Task: estimate the DFT-PBE result for rock-salt YP [Fm-3m].
Answer: ρ 4.37 g/cm^3, E_hull (compound itself excluded from the hull) -382 meV/atom, cohesive energy 5.50 eV per atom and DOS at the Fermi level 0.101 per eV per atom
In experiments on it, the density is 4.388 g/cm³ (X-ray) and the cohesive energy is 1051 kJ/mol (heats of formation).

Q: What does r2SCAN+rVV10 give for Cs3Mo2I9 [P-3m1]?
A: The ρ is 5.09 g/cm^3, the E_hull (compound itself excluded from the hull) is 52 meV/atom and the cohesive energy is 2.93 eV per atom.

Q: What does DFT-PBEsol give for NaAlO2 [P41212]?
A: The ρ is 2.71 g/cm^3.
When NaAlO2 (β, Pna21) is measured, the density is 2.693 g/cm³.

Q: What does r2SCAN+U give for NaYFe2O4 [C2/m]?
A: The ρ is 4.55 g/cm^3 and the E_hull (compound itself excluded from the hull) is 103 meV/atom.